Simulation summary

- ordered Sn$_{0.75}$Si$_{0.125}$Ge$_{0.125}$ (P$\bar{4}$m2, #115), 2/2 SL: DFT (PBEsol) calculated E$_g$ 0.0 eV
- Pd$_2$CoNiSi$_4$ (palladium cobalt nickel silicide) (P2$_1$/m, #11), 2/2 SL: optB88-vdW calculated E$_g$ 0.0 eV